Cd1 Hg1 Se3 Te1 Zn2 (Cm, monoclinic) | DFT-r2SCAN | density 6.145 g cm⁻³ | average nearest-neighbor distance 2.540 angstrom | unit cell dimension a 15.78 angstrom | lattice constant b 4.225 angstrom | c lattice constant 7.383 angstrom | β (conventional cell) 117.4 degrees
As3 In5 N2 (I$\bar{4}$m2, tetragonal) | DFT-r2SCAN | density 6.125 g cm⁻³ | average nearest-neighbor distance 2.419 angstrom | unit cell dimension a 4.058 angstrom | c lattice constant 27.23 angstrom | In-site bond distance averaged over the first neighbor shell 2.423 angstrom
Cs2Sn2Br2Cl3I (Amm2) | DFT-HSE06 | density 3.741 g cm⁻³ | average nearest-neighbor distance 2.939 angstrom | unit cell dimension a 5.928 angstrom | lattice constant b 11.80 angstrom | c lattice constant 11.37 angstrom | mean nearest-neighbour (NN) separation for chlorine 2.617 angstrom
intermetallic ScPtNiZn (I$\bar{4}$m2, tetragonal) | DFT-r2SCAN | density 10.36 g cm⁻³ | average nearest-neighbor distance 2.704 angstrom | unit cell dimension a 4.014 angstrom | c lattice constant 7.248 angstrom | average distance from the Ni site to its 12 nearest neighbors 2.749 angstrom